crystal  symmetry  case  functional  remark  result
Ge(100)-(2×1), with one Cl on each dimer atom, after replacing 6.3 Cl per nm² by F  -  1.28 nm² cell  r²SCAN+rVV10  -  ⟨q_Bader⟩, added F, CN_Ge = 1 -0.69 e; average F-Ge distance for added F with 1 bonded Ge neighbors 1.733 angstrom
N2H4 on the (110) surface of molybdenum precovered with 2.7 N(CH3)2 species per nm²  -  supercell area of 1.12 nm²  optB88-vdW//rev-vdW-DF2  the same calculation in rev-vdW-DF2 missed its lab check on clean surfaces  adsorption energy E_ads (negative = bound) -1.35 eV; coverage-induced change in adsorption energy from the clean surface (positive if weaker) 0.36 eV
hydroxylated β-Ga2O3(010) (5.8 terminal OH/nm², 5.8 bridging OH/nm²)  -  surface O atom (bonded to 2 H and Ga; 0.1 Å below the adsorbate-free surface's top heavy atom) beside intact adsorbed MoF6, θ = 0.73 nm⁻²  PBEsol ΔSCF on r²SCAN+rVV10 geometries  its lab check passed, but had no case like this; at best metastable, as a reacted form is lower; a bond of the surface opens  O 1s core ionization energy (relative to the vacuum level of the surface with no adsorbate, calibrated using one experimental peak) 539.52 eV; O 1s BE shift from the substrate signal 3.75 eV
TiSi2  Cmcm  interstitial Mo  r2SCAN  not checked against measurements  solution energy of Mo relative to bulk Mo 3.71 eV
Mo–N bond cleavage in MoO2(OH)-NHMoO2OH (a cluster model of an oxidized molybdenum nitride surface) by H3PO4 in aqueous solution  -  3 additional explicit water molecules, 1 M etchant, pathway in which the metal first binds the incoming group  LC-ωPBE-D3(BJ)/SMD//B3LYP-D4  this method missed its lab check; in ωB97M-V/SMD it lies below a neighboring minimum, so is no barrier from that side; includes the metal's uptake of water; the metal may hold too few waters; forms with a further bridge, which can be much lower, were left out  TS2 free energy referenced to the free reactants (H-transfer step, T = 25 °C) -27.6 kJ mol⁻¹
MeOH adsorbed on AlN(10-10), with one NH2 on each top Al and one H on each top N  -  coverage 1.08 per nm², intact  r²SCAN+rVV10  -  distortion energy of the surface on adsorption 0.25 eV; adsorbate deformation energy 0.08 eV; interaction energy of the deformed adsorbate and surface -0.93 eV; Ec^nl contribution to E_ads -0.17 eV; ΔZPE_ads 0.03 eV; highest harmonic vibrational frequency of the adsorbate 3070 cm^-1
hydroxylated bixbyite In2O3(111) substrate with 3.4 × 10¹⁴ bridging OH groups/cm²  -  adsorbed product of the step O-GaMe2* + H2O → O-GaMe(OH)* + CH4 (earlier: GaMe3 binds at O-H and loses Me as CH4), θ = 0.56 nm⁻²  r²SCAN on r²SCAN+rVV10 geometries  the product may have lower forms  adsorbate-induced vacuum level shift relative to the adsorbate-free surface 0.26 eV
TiSi  Pnma  point defect Zn_Ti  r2SCAN  not checked against measurements  heat of solution of zinc (references: bulk Zn and bulk Ti) 3.36 eV
reaction of the F⁻ anion with Si(OH)2F–OSiH3 (model compound for SiO2) that cleaves the Si–O linkage in water  -  no added explicit waters, c(etchant) = 1 mol dm⁻³, via an associative pathway  r²SCAN-D4/SMD//B3LYP-D4  this method missed its lab check; the change with temperature is unreliable; with so few waters the barrier may be far off  log10 of the pseudo-first-order Eyring rate constant per bond in s⁻¹ at 80 °C and 1 mol/L etchant 3.4
α-cristobalite SiO2(101) slab bearing 4.9 single silanols (≡Si-OH) per square nanometer of surface  -  band of the Si-O stretch of OH bonded to Hf and Si (one mode per cell) at the reacting site after the step O-HfBr3* + H → O-HfBr2* + HBr (earlier: HfBr4 binds at O-H and loses Br as HBr), 1.6 nm² surface cell  r²SCAN+rVV10  such values missed their lab check in r2SCAN+rVV10; the product may have lower forms; less sure, as it couples to atoms that were held  harmonic frequency 813 cm^-1; harmonic frequency with H replaced by D 798 cm^-1
amorphous In-Ga oxide (In:Ga = 1:2)  -  O atom (neighbours Ga at 1.80 Å (which has 4 O), Ga at 1.88 Å (4 O), In at 2.13 Å (5 O); 1.42 Å from the defect) at an O vacancy (charge +2; the missing O was bonded to 1 In and 2 Ga; nearest metals Ga at 1.7 Å, Ga at 1.9 Å, In at 2.2 Å, In at 3.2 Å and Ga at 3.5 Å), 1 eV broadening, energy scale calibrated to ZnO's measured peak  r²SCAN with a full core hole  not checked against measurements; a learned potential made the glass  cross section at the 1st of 3 maxima in the O K-edge NEXAFS spectrum 1.27 Mb; O K-edge XANES peak height (absolute cross section, 2nd of 3 peaks) 0.69 Mb; σ_peak (O K-edge XAS, peak 3 of 3) 0.70 Mb
quartz-type GeO2  -  H_i-H_i associate, charge +1, spin 1/2, about C1 symmetry, nucleus: O with 2 Ge at 1.75 to 1.79 Å, 1.79 Å from the atom with the most spin  PBEsol on HSE06 geometries  this charge is never the stable one  isotropic ¹⁷O HFCC -53.2 MHz; anisotropic part b of the ¹⁷O hyperfine interaction (A∥ = a_iso + 2b) -30.6 MHz; e²qQ/h for ¹⁷O 6.35 MHz; N↑ − N↓ in the atom's Voronoi cell 0.182 electrons
Hf(cyclo[CCHCHCHCH])(N(CH3)2)3 adsorbed on Si-terminated HfSi(210) (axes b < c < a)  -  -  RPBE//rev-vdW-DF2  the same calculation in rev-vdW-DF2 missed its lab check; an adsorbate's ring lies on the surface, and has nearly left its metal  formation energy referenced to solid Hf and gas-phase CH4, NH3 and H2 11.63 eV
gaseous GeCl(NMe2)  -  name: chloro(dimethylamido)germanium  binary-encounter-Bethe (BEB) theory on Hartree-Fock orbitals with an ωB97M-V threshold  not checked against measurements  σ_ion (total, electron impact, 10 eV) 0.182 Å²
an O vacancy holding one H in amorphous In-Ga-Sn oxide (In:Ga:Sn = 4:1:1)  -  Fermi level at the conduction band minimum, against ½O2 and ½H2  HSE06  a learned potential made the glass; not checked against measurements; some of its traps are shallow in r2SCAN, and may ionise in a larger cell; at some sites another trap is over 1 eV lower  standard deviation of the defect formation energy across sites (q = -1) 0.56 eV
C substituting for Si at the (111) twin boundary in MnP-type NiSi  -  0.88 solute atoms per nm²  r2SCAN  -  shortest C–Si interatomic distance 1.90 angstrom; shortest C–Ni interatomic distance 2.04 angstrom; GB expansion along the plane normal, referenced to the clean GB -0.08 angstrom
reaction AlH2(Me-amd)* → AlH2* + Me-amd* on Al/Cu-terminated η2-CuAl(001) (axes b < c < a)  -  Me-amd: N,N'-dimethylacetamidinate  rev-vdW-DF2  this method missed its lab check  Ea from the adsorbed reactant 0.41 eV; apparent activation energy relative to the gas-phase reactant -1.96 eV
gaseous GeMe3(NEt2)  -  name: (diethylamino)trimethylgermane  G0W0@ωB97X-D3(BJ)//ωB97X-D3(BJ)  -  EB of occupied level 1 (numbered from the HOMO, degenerate levels grouped) 7.9 eV; EB of occupied level 2 (numbered from the HOMO, degenerate levels grouped) 10.6 eV; EB of occupied level 3 (numbered from the HOMO, degenerate levels grouped) 10.9 eV; EB of occupied level 4 (numbered from the HOMO, degenerate levels grouped) 12.1 eV; EB of occupied level 5 (numbered from the HOMO, degenerate levels grouped) 12.6 eV; EB of occupied level 6 (numbered from the HOMO, degenerate levels grouped) 12.9 eV
Pca2_1 Hf0.5Zr0.5O2(111) ferroelectric capacitor with Rh(111) electrodes under short-circuit boundary conditions  -  6 cation planes thick, ordered alloy, fcc Rh strained to fit the film, abrupt single-domain model, polarization counted from cubic fluorite, with 1/2 O removed for each outermost cation at its top interface  PBEsol on r²SCAN+rVV10 geometries  not checked against measurements  ferroelectric modulation of the two-interface mean electron barrier (P↑ minus P↓) -0.02 eV; net energy change on reversing the polarization from down to up -0.03 J m-2
amorphous-phase ZrO2  -  reaction Zr-O + H2S → Zr-SH + H-O of one molecule with one Zr-O bond, for one 2.01 Å Zr–O bond chosen for its low-energy transition state, attacked Zr coordinated by 6 O, leaving O by 3 Zr, Zr–O–Zr angles 99° and 151° to that bond  r²SCAN+rVV10  barely checked against measurements; a learned potential made the glass; other bonds change too; probably about 0.2 eV too low, to judge by coupled cluster on molecules; the search is unsure in glasses with a metal; the highest of 2 saddles; includes the molecule's move from another atom, where it may react more easily; next to no barrier is left with zero-point energy; the attacked bond doesn't fully break; a higher saddle may lie on the way  reaction barrier measured from the molecule's most stable state beside the bond 0.03 eV
α-AlF3 (11-20)  -  ligand transfer F* + SiCl2(CH3)2 → Cl* + SiFCl(CH3)2, which hands Cl to a top Al atom (originally bonded to 5 F), 1.39 nm² supercell  ωB97M-V//r²SCAN+rVV10  r2SCAN+rVV10 missed its lab check on barriers; a more strongly bound state lies off this path  overall energy barrier, desorption included (largest energy rise from any state to any later state) 0.94 eV
•N=Si2 center near the Si3N4 interface with polar GaN surfaces  -  2.4 Å into the amorphous Si3N4 from interface 2, the N face, (000-1), of GaN against Si3N4, total charge 0, reaction: N• + H2 → N-H + H  RPBE  one path at one site in one model; not checked against measurements  reaction energy referenced to isolated reactants, with the products fully separated 0.72 eV
ZrSi2  Cmcm  vacancy-mediated Ni diffusion, substitutional on the Si site, bound to V_Si, lattice parameters c < a < b  r2SCAN  -  net atomic charge of Ni from Bader analysis, lowest-energy state -1.09 e; local magnetic moment on Ni in the most stable configuration 0 Bohr magnetons; relaxation volume in the lowest-energy state 0.1 Å^3; closest Ni-Si contact in the lowest-energy structure 2.18 angstrom
EtSH adsorbed on InP(100)-(2×2), ending in P dimers with one H each  -  not dissociated, surface concentration 0.72E14 cm-2  HSE06-D3//r²SCAN+rVV10  not checked against measurements  adsorption energy (negative if bound) -0.65 eV
reaction Rh(EtCp)(cod)* → Rh(cod)* + (EtCp)* on Rh(211)  -  cod: 1,5-cyclooctadiene  optB88-vdW//rev-vdW-DF2  the same calculation in rev-vdW-DF2 missed its lab check; an adsorbate's ring lies on the surface, and has nearly left its metal; the barrier may be far too high, as the path may not begin at the reactant's lowest pose  Ea from the adsorbed reactant 0.47 eV
amorphous In-Ga-Zn-O (In:Ga:Zn = 2:1:3)  -  O atom (bonded to 2 In and 2 Zn; 3.16 Å from the defect) at interstitial H (charge -1; as H on metal; nearest metals Zn at 1.6 Å, In at 1.9 Å, In at 3.1 Å, In at 3.3 Å and Zn at 3.5 Å)  HSE06 on r²SCAN geometries  such values missed their lab check; a learned potential made the glass; usually not the lowest form at this charge  ¹⁷O C_Q 3.20 MHz
amorphous In-Ga-Zn-O (In:Ga:Zn = 1:4:1)  -  O atom (bonded to 1 In and 2 Ga; to 2 In and 2 Ga without the defect; 3.24 Å from the defect) at interstitial H (charge +1; as a hydroxyl; nearest metals Ga at 2.3 Å, In at 2.8 Å, Ga at 3.0 Å, Zn at 3.1 Å and Ga at 3.2 Å)  r2SCAN  such values missed their lab check; a learned potential made the glass; includes a lasting rearrangement of the glass  ¹⁷O C_Q 4.70 MHz; quadrupole asymmetry parameter η 0.82
aqueous cleavage of the Si-O bond of SiF-O at a bridgehead of the cage Si(OSiH2O)3SiH (a cluster model of SiO2) by F⁻  -  3 added explicit waters, c(etchant) = 1 mol/L, along the associative path  LC-ωPBE-D3(BJ)/SMD//B3LYP-D4  this method missed its lab check  activation free energy at 25 °C (largest rise from the reactants or any earlier minimum) 61.4 kJ mol⁻¹; log10 of the pseudo-first-order Eyring rate constant per bond in s⁻¹ at 25 °C and 1 mol/L etchant 2.0
one additional N atom incorporated in an amorphous W4N matrix  -  no ZPVE, mean of per-cell values  PBEsol on rescaled r²SCAN geometries  not checked against measurements; the glass itself settled at a site, which makes this unsure; the glass itself settled at a saddle, which makes this unsure; exchange with the host's own atoms wasn't searched, and may be easier; for H in metallic glasses such barriers are mostly above the measured ones; a learned potential made the glass  diffusivity activation energy (Ea) 2.11 eV
amorphous In-Ga-Zn-O (In:Ga:Zn = 3:1:1)  -  O atom (bonded to 3 In and 1 Zn at 2.02 to 2.35 Å), quenched, defect-free, sample ID 6  HSE06 on r²SCAN geometries  such values missed their lab check; a learned potential made the glass  ¹⁷O C_Q 1.95 MHz
Ti5Si3 deposited by thermal ALD on Si/Ti-terminated Ti5Si3(0001), Ti(N(CH3)2)4 then SiH3N(CH3)2  -  doses: 10 Pa for 2 s then 100 Pa for 10 s, with 5 s purges  a mean-field microkinetic model on r²SCAN+rVV10//rev-vdW-DF2 (worse than guessing on published processes)  this model missed its lab check; the model has no sink for the precursor's carbon, so any that stays limits growth; no growth of Ti5Si3, with solid TiH2 favoured; that may be false, as this functional puts deposition too far uphill  net growth per cycle (GPC) of Si at 200 °C 0.015 atoms/nm²; net growth per cycle (GPC) of Ti at 200 °C 0.00 atoms/nm²
amorphous indium zinc oxide with an atomic In:Zn ratio of 1:1  -  O atom (bonded to 2 In and 1 Zn; 2.68 Å from the defect) at an O vacancy holding two H (charge +2; as one H on metal and a hydroxyl; the missing O was bonded to 2 In and 2 Zn; nearest metals Zn at 1.9 Å, In at 2.1 Å, Zn at 2.6 Å, In at 3.0 Å and In at 3.6 Å)  LAK on r²SCAN geometries  such values missed their lab check; a learned potential made the glass  ¹⁷O C_Q 2.22 MHz